DFT results

[SevenNet-l3i5 (machine-learned potential)] SrZrO3 in Pnma, (001) surface, 8.6 Å film: surface energy γ = 1.06 J m⁻²
[LDA] AlCu in R-3m, (11-20) face, slab thickness = 9.7 Å (remark: doubtful: it includes the strain energy of another functional's geometry): surface energy γ = 1.53 J m⁻²
[LDA] HfTiGe₂Si₂ in F222, (110) face, slab thickness = 8.6 Å (remark: doubtful: it includes the strain energy of another functional's geometry): surface energy γ = 2.16 J m⁻²
[PBE] ordered AlP₀.₄As₀.₆ in Cm, (010) face, slab thickness = 7.9 Å (remark: doubtful: it includes the strain energy of another functional's geometry): surface energy γ = 0.78 J m⁻²